MoSi2 (I4/mmm), free-standing 0.78 nm thick (001) film, 6 atomic layers, both faces Si-terminated and cut 1.29 Å above the next Mo layer, with 9.7 H atoms/nm² adsorbed in an ordered layer on the top face, 300 K, current along [010] | PBEsol on rescaled r2SCAN geometries (remark: not checked against measurements) | ballistic conductance per unit width for a Fermi level shift of -0.2 eV 4.86 G₀/nm | ballistic conductance per unit width for a Fermi level shift of -0.1 eV 5.75 G₀/nm | ballistic conductance per unit width for a Fermi level shift of +0.1 eV 7.41 G₀/nm | ballistic conductance per unit width for a Fermi level shift of +0.2 eV 6.19 G₀/nm
CoSi2 (Fm-3m), freestanding 1.53-nm-thick (111)-oriented thin film, 15 atomic layers, both faces Si-terminated and cut 0.77 Å above the next Co layer, 300 K, current along [10-1] | RPBE on rescaled r2SCAN geometries (remark: not checked against measurements) | ballistic conductance per unit width for a Fermi level shift of -0.2 eV 16.7 G₀/nm | ballistic conductance per unit width for a Fermi level shift of -0.1 eV 15.8 G₀/nm | ballistic conductance per unit width for a Fermi level shift of +0.1 eV 14.7 G₀/nm | ballistic conductance per unit width for a Fermi level shift of +0.2 eV 12.7 G₀/nm